DFT results

[optPBE-vdW] LaCuO3 (R-3c), Y substituting for La, 1 in 8: density of states within about 0.4 eV of the Fermi energy = 0.264 states/eV per atom
[PBEsol] VCo3 (Pm-3m), As(Co), 1 in every 24 substituted: density of states within about 0.4 eV of the Fermi energy = 0.906 states/eV per atom
[HSE06] ZrCoC (P-62m): density of states within about 0.4 eV of the Fermi energy = 0.208 states/eV per atom, spin polarisation of the electronic states near the Fermi level = 23.80 %, highest spin magnetic moment among all atomic sites = 1.651 μB
[PBEsol] Si5C7 (Pmm2), neutral Va(Si) (site 2 of 5), supercell of 48 atoms: density of states within about 0.4 eV of the Fermi energy = 0.040 states/eV per atom
[HSE06] MgRuAs (Pnma): density of states within about 0.4 eV of the Fermi energy = 0.358 states/eV per atom
[PBEsol] β-MoGe2 (I4/mmm), La(Mo), 1 in every 9 substituted: density of states within about 0.4 eV of the Fermi energy = 0.339 states/eV per atom
[HISS] Zr6SiSb2 (P31m), Ta(Zr) (12-fold site), 1 in every 18 substituted: density of states within about 0.4 eV of the Fermi energy = 0.454 states/eV per atom
[vdW-DF-cx] RuCuZn2 (P4/mmm), neutral Zn vacancy, 32-atom cell: density of states within about 0.4 eV of the Fermi energy = 0.469 states/eV per atom
[BEEF-vdW] AgAu3Cu2Sn2 (Pm), neutral Va(Ag), supercell of 32 atoms: density of states within about 0.4 eV of the Fermi energy = 0.340 states/eV per atom
[HSE06] Y3NiSn5 (P31m): density of states within about 0.4 eV of the Fermi energy = 0.470 states/eV per atom
[r2SCAN] Mg6Pt5Au (P2/m), Ag substituting for Mg (next to 2 Au, 4 Mg and 6 Pt), 1 in 12: density of states within about 0.4 eV of the Fermi energy = 0.219 states/eV per atom
[PBEsol] Ti4CuGaN2 (P-6m2): density of states within about 0.4 eV of the Fermi energy = 0.568 states/eV per atom